compound & symmetry & system & method & remark & density of states within about 0.4 eV of the Fermi level [states/eV per atom] \\
\hline
SnSi2Ge3 & P3m1, #156 & Al substituting for Sn (Al_Sn), site fraction 1/4 & PBEsol & - & 0.103 \\
ZrNi2 intermetallic & Fd-3m, #227 & - & PBE & - & 1.068 \\
Pt7Au intermetallic & Fm-3m, #225 & Pd substituting for Pt (Pd_Pt) (next to 2 Au and 10 Pt), dopant: Pd, 14.3% & PBEsol & doubtful & 1.309 \\
GeGaSbTe4 & - & sheet & PBEsol & - & 0.411 \\